compound, symmetry, case, method, remark, ²⁷Al C_Q [MHz], site spin magnetisation (Voronoi-cell integration) [electrons]
θ-aluminum(III) oxide, -, "F substituting for O adjacent to N substituting for O, charge -1, spin 1/2, on the O site with 3 Al at a mean 1.83 Å and the O site with 4 Al at a mean 1.93 Å, about C1 symmetry, nucleus: Al with 4 O at 1.78 to 1.85 Å, 2.6 Å from the atom with the most spin", r2SCAN on HSE06 geometries, this charge is never the stable one, 4.34, 0.201
wurtzite AlN, P63mc, "Hf on Al's site next to Zr on Al's site, charge 0, spin 1, about Cs symmetry, nucleus: Al with 4 N at 1.82 to 1.90 Å, 3.22 Å from the atom with the most spin, mean of 2 alike", DD-PBE0 on HSE06 geometries, the ground state is unsure, 2.97, 0.015
hexagonal lanthanum sesquioxide, P3̄m1, "Al substituting for La adjacent to a vacant O site, charge -1, spin 1/2, on the O site with 4 La at a mean 2.39 Å, about Cs symmetry, nucleus: Al with 3 O at 1.84 to 1.86 Å, part of the defect, 3.93 Å from the atom with the most spin", r2SCAN on HSE06 geometries, -, 8.19, -0.002
cubic yttrium sesquioxide, Ia3̄, "Al substituting for Y adjacent to Hf substituting for Y, charge 0, spin 1/2, on the Y site with 6 O at a mean 2.28 Å and the Y site with 6 O at a mean 2.28 Å, about C1 symmetry, nucleus: Al with 4 O at 1.81 to 1.88 Å, part of the defect, 3.37 Å from the atom with the most spin", r2SCAN on HSE06 geometries, -, 13.3, 0.003